Task: estimate the HSE06 (partly with r2SCAN force constants) + T-matrix and Boltzmann transport result for Ge_C in 3C-silicon carbide (space group #216) (neutral) (remark: the same calculation in r2SCAN missed its lab check; may not be converged in the phonon mesh).
Answer: 300 K lattice thermal conductivity at a defect density of 1E17 cm-3 538 W/mK, κ_lat(300 K) at a defect concentration of 1×10¹⁸ cm⁻³ 512 W/mK, lattice thermal conductivity (LTC) with 1 × 10^19 defects/cm^3 at T = 300 K 407 W/mK and phononic thermal conductivity at 300 K with 1 × 10²⁰ defects per cubic centimeter 225 W/mK

Task: estimate the PBEsol (partly with r2SCAN force constants) + T-matrix and Boltzmann transport result for F_i in zincblende GeSi (space group #216) (ordered model, charge -1, no free-carrier scattering, 1e20 defects/cm³) (remark: the same calculation in r2SCAN missed its lab check on dopants that give free carriers; the real, disordered material conducts heat much less well).
Answer: 300 K lattice thermal conductivity with phonon MFPs boundary-limited to 20 nm 8.23 W/mK, 300 K lattice thermal conductivity with phonon MFPs boundary-limited to 100 nm 18.6 W/mK and 300 K lattice thermal conductivity with phonon MFPs boundary-limited to 1000 nm 39.1 W/mK

Q: What does HSE06 (partly with r2SCAN force constants) + T-matrix and Boltzmann transport give for Cu_i in c-boron nitride (charge +1, no free-carrier scattering, 1e20 defects/cm³) (remark: the same calculation in r2SCAN missed its lab check on dopants that give free carriers; the defect's scattering is probably a little low; may not be converged in the phonon mesh; from a small supercell, whose images affect the defect strongly)?
A: The 300 K lattice thermal conductivity with phonon MFPs boundary-limited to 20 nm is 52.5 W/mK, the 300 K lattice thermal conductivity with phonon MFPs boundary-limited to 100 nm is 115 W/mK and the 300 K lattice thermal conductivity with phonon MFPs boundary-limited to 1000 nm is 178 W/mK.

Task: estimate the r2SCAN + T-matrix and Boltzmann transport result for Ta on Si's site in beta-Si3N4 (space group P63/m) (charge +1, no free-carrier scattering, 1e20 defects/cm³, averaged over directions) (remark: this method missed its lab check on dopants that give free carriers; this method makes the pure crystal's conductivity far too high).
Answer: lattice thermal conductivity κL at 300 K in the mass-only approximation for defect scattering 68.6 W/mK

Task: estimate the r2SCAN + T-matrix and Boltzmann transport result for Te_As in gallium(III) arsenide (charge +1, no free-carrier scattering) (remark: this method missed its lab check on dopants that give free carriers; the defect's scattering is probably a little low).
Answer: 300 K lattice thermal conductivity at a defect density of 1E17 cm-3 42.6 W/mK, κ_lat(300 K) at a defect concentration of 1×10¹⁸ cm⁻³ 42.4 W/mK, lattice thermal conductivity (LTC) with 1 × 10^19 defects/cm^3 at T = 300 K 41.0 W/mK, phononic thermal conductivity at 300 K with 1 × 10²⁰ defects per cubic centimeter 32.4 W/mK and kL (300 K, defect conc. 1e21 cm⁻³) 16.0 W/mK

Task: estimate the HSE06 (partly with r2SCAN force constants) + T-matrix and Boltzmann transport result for As_Zn in zinc(II) oxide (charge +1, no free-carrier scattering, 1e20 defects/cm³, averaged over directions) (remark: the same calculation in r2SCAN missed its lab check on dopants that give free carriers; the defect's scattering is probably a little low).
Answer: 300 K lattice thermal conductivity with phonon MFPs boundary-limited to 20 nm 8.02 W/mK, 300 K lattice thermal conductivity with phonon MFPs boundary-limited to 100 nm 12.7 W/mK and 300 K lattice thermal conductivity with phonon MFPs boundary-limited to 1000 nm 18.1 W/mK

Q: What does HSE06 (partly with r2SCAN force constants) + T-matrix and Boltzmann transport give for Fe_B in cubic boron arsenide (charge +1, no free-carrier scattering, 1e20 defects/cm³) (remark: the same calculation in r2SCAN missed its lab check on dopants that give free carriers; from a small supercell, whose images affect the defect strongly)?
A: The 300 K lattice thermal conductivity with phonon MFPs boundary-limited to 20 nm is 18.9 W/mK, the 300 K lattice thermal conductivity with phonon MFPs boundary-limited to 100 nm is 50.5 W/mK and the 300 K lattice thermal conductivity with phonon MFPs boundary-limited to 1000 nm is 100 W/mK.

Q: What does r2SCAN + T-matrix and Boltzmann transport give for As_Al in aluminum nitride (charge -2, As relaxed off the site, no free-carrier scattering, averaged over directions) (remark: this method missed its lab check on dopants that give free carriers; the defect's scattering is probably a little low; rough, as it's largely extrapolated to long waves)?
A: The kL (300 K, defect conc. 1e21 cm⁻³) is 27.9 W/mK.

Task: estimate the PBEsol (partly with r2SCAN force constants) + T-matrix and Boltzmann transport result for Nb_C in cubic diamond (carbon) (charge +1, Nb relaxed off the site, no free-carrier scattering) (remark: the same calculation in r2SCAN missed its lab check on dopants that give free carriers; from a small supercell, whose images affect the defect strongly).
Answer: 300 K lattice thermal conductivity at a defect density of 1E17 cm-3 2280 W/mK, κ_lat(300 K) at a defect concentration of 1×10¹⁸ cm⁻³ 2080 W/mK, lattice thermal conductivity (LTC) with 1 × 10^19 defects/cm^3 at T = 300 K 1330 W/mK and phononic thermal conductivity at 300 K with 1 × 10²⁰ defects per cubic centimeter 431 W/mK

Task: estimate the PBEsol (partly with r2SCAN force constants) + T-matrix and Boltzmann transport result for H_P in indium(III) phosphide (charge +2, H relaxed off the site, no free-carrier scattering) (remark: the same calculation in r2SCAN missed its lab check on dopants that give free carriers; the defect's scattering is probably a little low).
Answer: 300 K lattice thermal conductivity at a defect density of 1E17 cm-3 49.8 W/mK, κ_lat(300 K) at a defect concentration of 1×10¹⁸ cm⁻³ 42.9 W/mK, lattice thermal conductivity (LTC) with 1 × 10^19 defects/cm^3 at T = 300 K 27.5 W/mK, phononic thermal conductivity at 300 K with 1 × 10²⁰ defects per cubic centimeter 12.8 W/mK and kL (300 K, defect conc. 1e21 cm⁻³) 4.74 W/mK

Q: What does HSE06 (partly with r2SCAN force constants) + T-matrix and Boltzmann transport give for interstitial C in diamond cubic Si (space group Fd-3m) (charge +1, 1 unpaired electron, no free-carrier scattering) (remark: the same calculation in r2SCAN missed its lab check on dopants that give free carriers; leaves out scattering by the defect's spin or reorientation; rough, as it's largely extrapolated to long waves; from a small supercell, whose images affect the defect strongly)?
A: The kL (300 K, defect conc. 1e21 cm⁻³) is 29.8 W/mK.

Task: estimate the PBEsol (partly with r2SCAN force constants) + T-matrix and Boltzmann transport result for Sn_Sb in aluminum antimonide (charge -1, no free-carrier scattering, 1e20 defects/cm³) (remark: the same calculation in r2SCAN missed its lab check on dopants that give free carriers; the change in the bonds probably reaches beyond the atoms calculated).
Answer: lattice thermal conductivity κL at 300 K in the mass-only approximation for defect scattering 40.7 W/mK